{"compound": "anatase TiO2", "space_group": "I41/amd", "system": "+3% biaxial strain in the (100) plane", "method": "r²SCAN", "CBM effective mass [mₑ]": 0.68, "lab value": "unstrained TiO2 (anatase, I41/amd): electron mass 1 m_e (approximate)"}